We ran PBE on ordered Ni2Si0.5Ge0.5 (P-6m2) and found that its density of states within about 0.2 eV of the Fermi level is 0.603 states/eV per atom.
When GePb3C3Sn (Pm) is calculated with RPBE, the density of states within about 0.2 eV of the Fermi level is 0.167 states/eV per atom.
When ordered InP0.25Sb0.75 (P3m1) (ε_biax = -1.6% in the (0001) plane) is calculated with PBEsol, the density of states within about 0.2 eV of the Fermi level is 0.053 states/eV per atom, the energy relative to the unstrained cell is 5.107 meV/atom and the mean in-plane stress, positive in tension is -1.616 GPa.
When PtCuGa6 (P-6m2) is calculated with LDA (remark: doubtful), the density of states within about 0.2 eV of the Fermi level is 0.395 states/eV per atom.
When IrPtO4 (P-3m1) (ε_biax = +1.6% in the (0001) plane) is calculated with PBE+D3(BJ), the density of states within about 0.2 eV of the Fermi level is 0.467 states/eV per atom and the mean in-plane stress, positive in tension is 6.713 GPa.
We ran LDA on ordered Hf0.5Zr0.5C (R-3m) and found that its density of states within about 0.2 eV of the Fermi level is 0.152 states/eV per atom and its mean Fermi velocity is 5.745 10⁵ m/s.
When HfZrN (Cmmm) (-1% strain applied along the [010] axis) is calculated with PBEsol, the density of states within about 0.2 eV of the Fermi level is 0.459 states/eV per atom, the energy relative to the unstrained cell is 1.534 meV/atom and the uniaxial stress, positive in tension is -3.222 GPa.
When WGeSi (I4mm) (ε_biax = -2% in the (001) plane) is calculated with PBE, the density of states within about 0.2 eV of the Fermi level is 0.184 states/eV per atom and the mean Fermi velocity is 5.101 10⁵ m/s.
We ran PBE on HfNb3WC5 (R3m) (ε_biax = +1% in the (0001) plane) and found that its density of states within about 0.2 eV of the Fermi level is 0.307 states/eV per atom.
We ran LDA on eta-Cu2In (P6_3/mmc) and found that its density of states within about 0.2 eV of the Fermi level is 0.204 states/eV per atom.
We ran SCAN on HgSb3 (Pm-3m) (with the lattice vectors of HgBi3) and found that its density of states within about 0.2 eV of the Fermi level is 0.773 states/eV per atom.
We ran LDA on YNbSe2Te2 (P-6m2) (at 2 GPa) and found that its density of states within about 0.2 eV of the Fermi level is 0.944 states/eV per atom.